An O atom (bonded to C, and to Al of the surface; O-C 1.21 Å, O-surface Al 1.87 Å; one of 2 alike) of intact adsorbed Mo(CO)6 on bare (10$\bar{1}$0) face of AlN (surface coverage 1.08 nm⁻²) was studied in r²SCAN ΔSCF on r²SCAN+rVV10 geometries (remark: its lab check passed, but had no case like this; a bond of the surface opens), where its O 1s BE (vs. E$_{vac}$ of the adsorbate-free surface, one-point calibration to experiment) equals 538.05 eV. Within ωB97M-V/SMD//B3LYP-D4, the F⁻-induced scission of the Ti–O bond of Ti(OSiH$_{3}$)$_{2}$(OH)-OSiH$_{3}$ (a model cluster for Ti silicate) in water (with 3 extra explicit water molecules and 1 M etchant, route where the new group first attaches to the metal) (remark: this method missed its lab check; the change with temperature is unreliable; the metal has fewer neighbors than in many solids, so may react far more easily than its film; the metal may hold too few waters; ωB97M-V's barriers on metals are below measured ones; forms with a further bridge, which can be much lower, were left out) is found to have a Gibbs free energy barrier at 80 °C (largest rise from the reactants or any preceding minimum) of 45.8 kJ/mol and a log10 of the Eyring rate constant per bond (s⁻¹) at 80 °C and 1 M etchant of 6.1. Ge diffusion along the coincidence interface of Cu(111) with N-terminated TiN(111) (matched at 4:3 surface cells, rotated by 30°, TiN strained by -2.4% and -2.4%) was studied in DFT (r2SCAN) (remark: this method missed its lab check; an idealized interface), where its ΔE$_{sub}$ of Ge relative to the most stable Ge state there equals 0.00 eV and its E(Ge_Cu + V_Cu pair) − E(most stable Ge state there) equals 0.03 eV. A complex of substitutional P on the N site and substitutional As on the N site in GaN (charge 0, C1 symmetry, local vibrational mode: the highest of 3, mainly a stretch of Ga-P, in a phonon gap) was studied in RPBE at r²SCAN's lattice (remark: its lab check passed, but had no case like this), where its mode frequency (harmonic) equals 488 cm^-1. Within rev-vdW-DF2, CH$_{2}$OH on the (321) surface of molybdenum precovered with 9.0 CO species per nm² (supercell area of 1.11 nm²) (remark: the layer rearranges into a higher form than its reference, and a lower one may exist; the layer has a lower arrangement that the search missed; the search may have missed a lower arrangement of the layer) is found to have a q$_{Bader}$(ads) of -0.30 e, a Δφ on adsorption of -0.29 eV and a harmonic ν$_{max}$ of the adsorbate of 3257 cm^-1. A complex of an In vacancy and substitutional N on the O site in ZnGaInO$_{4}$ (space group P2/m) (Ga and Zn ordered in rows, charge -1, spin 1/2, on the In site with 6 O at a mean 2.19 Å and the O site with 1 Ga and 3 In at a mean 2.15 Å, about C1 symmetry, nucleus: Zn with 4 O at 1.93 to 2.10 Å, 2.92 Å from the atom with the most spin) was studied in DD-PBE0 on HSE06 geometries (remark: this charge is never the stable one; the isotropic part lacks core polarization), where its isotropic hyperfine coupling constant of ⁶⁷Zn equals -1.63 MHz and its axial hyperfine parameter b(⁶⁷Zn) (where A∥ = a + 2b) equals 0.33 MHz. A Ga atom (bonded to 5 O; 3.59 Å from the defect) at interstitial H (charge +1; as a hydroxyl; nearest metals Zn at 2.3 Å, In at 2.4 Å, In at 2.6 Å, In at 2.7 Å and In at 3.5 Å) in amorphous In-Ga-Zn-O (In:Ga:Zn = 3:2:1) was studied in DFT (r2SCAN) (remark: not checked against measurements; a learned potential made the glass; without the cell's charged background, about 0.2 eV higher per unit of positive charge; with the core hole its sign may differ), where its initial-state Ga 1s core-level binding energy shift relative to the Ga average in the defect-free film equals -0.08 eV and its Ga 1s BE shift (initial state only, same atom, defective minus pristine) equals 0.05 eV. a bilayer of GaSe-type Ga2SSe (S-Ga-Ga-Se from the bottom) on PtSe2 in AbC CbbC stacking (registry given bottom first, anions in caps, strained to a shared lattice constant a) was studied in rev-vdW-DF2 (remark: not checked against measurements; sensitive to the choice of valence shells), where its energy relative to AbC AccA stacking equals 77.62 meV per unit cell and its spacing of the atomic planes bounding the van der Waals gap equals 3.767 Å.